[harmonic transition-state theory on RPBE//rev-vdW-DF2] decomposition of adsorbed Ru(acac)3 to adsorbed Ru(acac)2 and adsorbed acetylacetonate on the ruthenium (0001) surface precovered with 5.0 hydrogen atoms per square nanometer, 1.59 nm² cell, acac: acetylacetonate (remark: the search may have missed a lower arrangement of the layer; DFT didn't follow the whole path; may be too fast, as any rise to the separated fragments isn't counted; the reactant is unbound in this method, so this means little): base-10 logarithm of the forward reaction rate constant in s⁻¹ at 200 °C = 9.7, base-10 logarithm of the forward reaction rate constant in s⁻¹ at 300 °C = 10.1, base-10 logarithm of the forward reaction rate constant in s⁻¹ at 400 °C = 10.5
[harmonic transition-state theory on rev-vdW-DF2] reaction MoHCp(CO)3* → MoH(cyclo[CCHCHCHCH])(CO)3* + H* on Mo(110) (remark: this method missed its lab check on barriers; a much lower path may exist; it probably has a faster way to split): base-10 logarithm of the forward reaction rate constant in s⁻¹ at 200 °C = -2.4, base-10 logarithm of the forward reaction rate constant in s⁻¹ at 300 °C = 0.5, base-10 logarithm of the forward reaction rate constant in s⁻¹ at 400 °C = 2.5, log10 of the reverse reaction rate per site in s⁻¹ at unit coverages and 300 °C = -2.8, base-10 logarithm of the reactive sticking coefficient at 300 °C = 0.0
[harmonic transition-state theory on r²SCAN+rVV10//rev-vdW-DF2] surface step cyclo[CH(SiI2)CHCHCHCH]* → (Cp)* + SiI2* on the Ru/Si-terminated CsCl-type RuSi(110) surface (remark: the same calculation in rev-vdW-DF2 missed its lab check on barriers): base-10 logarithm of the forward reaction rate constant in s⁻¹ at 200 °C = 3.4, base-10 logarithm of the forward reaction rate constant in s⁻¹ at 300 °C = 5.3, base-10 logarithm of the forward reaction rate constant in s⁻¹ at 400 °C = 6.6, log10 of the reverse reaction rate per site in s⁻¹ at unit coverages and 300 °C = 10.4
[harmonic transition-state theory on r²SCAN+rVV10//rev-vdW-DF2] the reaction ring-C6* → chain-C6* on Ir(211), chain-C6: a chain of bare carbon atoms, ring-C6: a ring of bare carbon atoms (remark: the same calculation in rev-vdW-DF2 missed its lab check on barriers): base-10 logarithm of the forward reaction rate constant in s⁻¹ at 200 °C = 4.6, base-10 logarithm of the forward reaction rate constant in s⁻¹ at 300 °C = 6.1, base-10 logarithm of the forward reaction rate constant in s⁻¹ at 400 °C = 7.2, log₁₀ of the backward rate constant k_b (s⁻¹) at 300 °C = -7.9
[harmonic transition-state theory on r²SCAN+rVV10//rev-vdW-DF2] CCHCH2CCCHCHC* → CCH2CHC* + CCHCHC* on Rh(211) (remark: the same calculation in rev-vdW-DF2 missed its lab check on barriers; the slab's lower magnetic state isn't used): base-10 logarithm of the forward reaction rate constant in s⁻¹ at 200 °C = -3.2, base-10 logarithm of the forward reaction rate constant in s⁻¹ at 300 °C = -0.3, base-10 logarithm of the forward reaction rate constant in s⁻¹ at 400 °C = 1.7, log10 of the reverse reaction rate per site in s⁻¹ at unit coverages and 300 °C = -2.8
[harmonic transition-state theory on RPBE//rev-vdW-DF2] elementary step SiFI2* → SiI2* + F* on the Si-terminated (011) surface of IrSi (axes b < a < c): base-10 logarithm of the forward reaction rate constant in s⁻¹ at 200 °C = 7.2, base-10 logarithm of the forward reaction rate constant in s⁻¹ at 300 °C = 8.1, base-10 logarithm of the forward reaction rate constant in s⁻¹ at 400 °C = 8.8, log10 of the reverse reaction rate per site in s⁻¹ at unit coverages and 300 °C = 2.9
[harmonic transition-state theory on optB88-vdW//rev-vdW-DF2] reaction AlH2(iPr-amd)* → AlH2* + iPr-amd* on Cu(111), iPr-amd: N,N'-diisopropylacetamidinate (remark: the same calculation in rev-vdW-DF2 missed its lab check on barriers; only an estimate, as no saddle converged): base-10 logarithm of the forward reaction rate constant in s⁻¹ at 200 °C = -9.3, base-10 logarithm of the forward reaction rate constant in s⁻¹ at 300 °C = -5.8, base-10 logarithm of the forward reaction rate constant in s⁻¹ at 400 °C = -3.3, log10 of the reverse reaction rate per site in s⁻¹ at unit coverages and 300 °C = 6.1, base-10 logarithm of the reactive sticking coefficient at 300 °C = -8.4
[harmonic transition-state theory on rev-vdW-DF2] the reaction CH3CH2CH2* → CH3CH2CH* + H* on Si-terminated TaSi2(10-12) (remark: this method missed its lab check on barriers): base-10 logarithm of the forward reaction rate constant in s⁻¹ at 200 °C = 6.0, base-10 logarithm of the forward reaction rate constant in s⁻¹ at 300 °C = 7.2, base-10 logarithm of the forward reaction rate constant in s⁻¹ at 400 °C = 8.0, log10 of the reverse reaction rate per site in s⁻¹ at unit coverages and 300 °C = 8.1
[harmonic transition-state theory on RPBE//rev-vdW-DF2] the reaction Mo((CH3)3CN)(N(CH3)2)2* → Mo((CH3)3CN)(N(CH3)2)* + N(CH3)2* on Si-terminated hexagonal MoSi2(10-11) (remark: only an estimate, as no saddle converged): base-10 logarithm of the forward reaction rate constant in s⁻¹ at 200 °C = 11.2, base-10 logarithm of the forward reaction rate constant in s⁻¹ at 300 °C = 11.5, base-10 logarithm of the forward reaction rate constant in s⁻¹ at 400 °C = 11.7, log10 of the reverse reaction rate per site in s⁻¹ at unit coverages and 300 °C = 9.2